{"formula": "rhenium", "sg": "P63/mmc", "case": "[0001] tensile deformation with full transverse and shear relaxation", "xc": "r2SCAN", "remark": "in r2SCAN the structure is unstable, or nearly so, even before it's strained", "d_min(Re–Re) at peak stress (neighbor pairs of the unstrained lattice) [Å]": 2.67, "longest Re–Re bond length at peak stress (bonds as defined in the unstrained crystal) [Å]": 3.09}